DFT results

Task: estimate the r2SCAN+rVV10 result for a freestanding (-111)-oriented monoclinic Hf$_{0.5}$Zr$_{0.5}$O$_2$ (P21/c) thin film with a thickness of 5 cation layers (hafnium planes alternating with zirconium planes, each surface having 1 oxygen atom(s) per 44 Å² cell replaced with 2 fluorine atoms apiece) (remark: the same calculation in HSE06 missed its lab check; the k-mesh can miss a band edge).
Answer: ionization energy from the bulk VBM at the surface with the higher vacuum level 7.41 eV and ionisation energy I from bulk E$_v$ at the face with lower E$_{vac}$ 7.33 eV

Task: estimate the HSE06 on r2SCAN+rVV10 geometries result for a vacuum-separated HfO$_2$ (001) slab containing 8 cation planes and constructed from the nonpolar orthorhombic structure (space group Pbcn) (indices based on a 4.9 × 5.7 × 5.2 Å unit cell, bare surfaces) (remark: this method missed its lab check; the k-mesh can miss a band edge).
Answer: bulk-referenced ionization potential (average of the two surfaces) 8.41 eV

Task: estimate the HSE06 on r2SCAN+rVV10 geometries result for a free-standing (011) slab of polar orthorhombic (Pca21) ZrO$_2$ with 8 cation layers (c-axis polarization, per 38 Å² cell: 1 extra NH$_2$⁻ on the positive side, 1 extra H⁺ on the negative side) (remark: not checked against measurements; sensitive to the arrangement of H; the k-mesh can miss a band edge).
Answer: ionization energy at the positive polar face 6.49 eV, IP (P⁻ surface) 5.48 eV, electron affinity (EA) on the face with positive polarisation charge 2.58 eV, EA (negative polar face) 1.57 eV and calculated band gap (counting any surface states) 3.91 eV